First-principles data

With optPBE-vdW, we obtain for a neutral Au vacancy defect in AuK₃Se₂ (R3̄c) (relative to the pure elements, supercell of 24 atoms) (remark: doubtful: it includes the strain energy of another functional's geometry) a formation energy of 1.65 eV. With HSE12, we obtain for InAl3B4As8 (Cm) a density of states within about 0.4 eV of the Fermi level of 0.019 states/eV per atom. With r2SCAN, we obtain for Ni₂TaGe₃ (P4/mmm) a volume of 14.0 Å³ per atom. With MS-PBEl, we obtain for a Ca-for-Sc substitution (site 2 of 2) in ordered Sc₀.₅In₀.₅N (P3m1) (1 in every 8 substituted) a net spin moment of the cell of 0.998 μB and a largest spin moment on one atom of 0.178 μB. With GW (G0W0@PBE), we obtain for the (010) surface of Hg2SeTe (Pmn21) (9.0 Å film) a theoretical band gap of 1.25 eV. Calculations on As substituting for O (site 1 of 4) in CuZnP2O7 (C2) (1 in 28) with HSE06 (remark: doubtful: it includes the strain energy of another functional's geometry) yield a substitution energy of 5.97 eV. Calculations on Mo2VSe6 (Cm) with vdW-DF-C09 yield a density of states within about 0.4 eV of the Fermi level of 0.421 states/eV per atom. With B3LYP, we obtain for YScCuS2Te2O14 (P1) a net magnetic moment of 0.05 μB per atom. Calculations on a neutral Al-on-Y antisite (17-fold site) in Y3Ru2Al9 (Immm) (28-atom cell, from the pure elements) with PBEsol yield a formation energy of 2.25 eV. With DD-PBE0, we obtain for TcCl₃ (R3̄m) a theoretical widest gap near the Fermi level of 1.789 eV and a theoretical gap between filled and empty levels of 1.789 eV. Calculations on a (0001) slab of Ag₂SrS₂ (P3̄m1) (d_slab = 20.7 Å) with HLE17 (remark: doubtful: the run may have ended in a false, metastable or unconverged electronic or spin state) yield an electron affinity of 3.86 eV. With HSE03, we obtain for a (110) slab of Zr₆Hf₃N (Cmc2₁) (d_slab = 8.3 Å) (remark: doubtful: it includes the strain energy of another functional's geometry) a surface energy of 1.88 J/m². Calculations on a (110) slab of Rh₅Zr₄Mg (P4/mmm) (d_slab = 9.2 Å) with r²SCAN+rVV10 yield a density of states within about 0.2 eV of the Fermi level of 0.517 states/eV per atom. With PBEsol, we obtain for CuHf₂Ge (P2₁/m) a theoretical band gap of 0.00 eV. With AM05, we obtain for Cu₃Pt₄Cr (C2/m) (remark: doubtful: the average over energy may be far from the value at the Fermi level itself, and can even change the other way) a spin polarisation near the Fermi level of 29.86 %. With rVV10, we obtain for ScTe₃ (Cmcm) a formation energy of -0.64 eV per atom. Calculations on an atomically thin sheet of Nb₂ZrTe₆ (C2/m) (1L) with rVV10 yield a cleavage energy of 0.53 J/m². With r2SCAN, we obtain for a (100) slab of ZnCoIr₂ (I4̄m2) (d_slab = 9.2 Å) a mean distance to the nearest neighbour of 2.564 Å, a distance between the film's outermost nuclei of 7.692 Å and a shortest distance between two atoms of 2.512 Å. With optB88-vdW, we obtain for a (001) slab of Hf₂N (Pnnm) (d_slab = 4.8 Å) a density of states within about 0.2 eV of the Fermi level of 0.869 states/eV per atom. Calculations on ordered Mo₀.₅W₀.₅Se₃ (Amm2) with LDA (remark: doubtful: it includes the strain energy of another functional's geometry) yield a formation energy of 0.00 eV per atom. Calculations on a (100) slab of BeP₂ (P2₁/c) (d_slab = 7.9 Å) with r²SCAN+D3(BJ)-ATM yield a theoretical band gap of 1.32 eV. With r2SCAN, we obtain for a vanadium-for-Hg substitution in stannite-type HgCu₂GeS₄ (1 in every 5 substituted) a lattice constant a of 5.494 Å, a lattice constant c of 10.45 Å, a mean distance from the doped site to its 4 nearest neighbours of 2.395 Å and a change in volume per atom of -0.931 %. With HSE06+D3(BJ), we obtain for a neutral Sb vacancy defect in HSbS₂ (P1̄) (supercell of 32 atoms) a theoretical gap between filled and empty levels of 0.693 eV, a net spin moment of the cell of 1 μB and a largest spin moment on one atom of 0.187 μB. Calculations on a (110) slab of Ga₃PAs₂ (Cmc2₁) (d_slab = 11.6 Å) with r²SCAN+SOC yield a theoretical band gap of 1.52 eV. Calculations on a neutral Zn vacancy defect (5-fold site) in Zn₅Y₂Si (P2₁/m) (supercell of 32 atoms) with HSE06 yield a density of states within about 0.4 eV of the Fermi level of 0.317 states/eV per atom. Calculations on a (100) slab of AlIn₂As₂Sb (I4̄m2) (d_slab = 8.6 Å) with HSE06 yield a theoretical smallest direct gap of 1.328 eV. With r²SCAN+rVV10, we obtain for CaMgAuAl (C2/m) (remark: doubtful: it includes the strain energy of another functional's geometry) a formation energy of -0.56 eV per atom. With PBEsol, we obtain for ordered Al₀.₈Ga₀.₂P₀.₄As₀.₆ (Cm) (remark: doubtful) a mean electron effective mass of 0.32 electron masses. With r²SCAN-L, we obtain for AlTa₂Ti₂C₃ (P3m1) a density of states within about 0.4 eV of the Fermi level of 0.289 states/eV per atom. Calculations on Ti substituting for Sc (site 1 of 3) in Sc3Zr (C2/m) (1 in 24) with HSE06 yield a density of states within about 0.4 eV of the Fermi level of 1.144 states/eV per atom. With r²SCAN+SOC, we obtain for a Pb-for-In substitution in Au₅InSb₂ (P2₁/m) (1 in every 4 substituted) a density of states within about 0.4 eV of the Fermi level of 0.354 states/eV per atom. Calculations on a (110) slab of PtRhMnMg (F4̄3m) (d_slab = 8.6 Å) with HSE06 (remark: doubtful: it includes the strain energy of another functional's geometry) yield a surface energy of 1.69 J/m².